hydrogen-transfer step NH3* + Me-amd* → NH2* + HMe-amd* over Ru(10-11), HMe-amd: N,N'-dimethylacetamidine, Me-amd: N,N'-dimethylacetamidinate by harmonic transition-state theory on optB88-vdW//rev-vdW-DF2 (remark: the same calculation in rev-vdW-DF2 missed its lab check on barriers; the barrier may be too low, as DFT didn't follow the whole path) -> log10 of the forward rate constant in s⁻¹ (200 °C, per site at unit coverages) 3.0, log10 of the forward rate constant in s⁻¹ (300 °C, per site at unit coverages) 4.4, log10 of the forward rate constant in s⁻¹ (400 °C, per site at unit coverages) 5.4, log10 of the backward rate constant in s⁻¹ (300 °C, per site at unit coverages) 6.3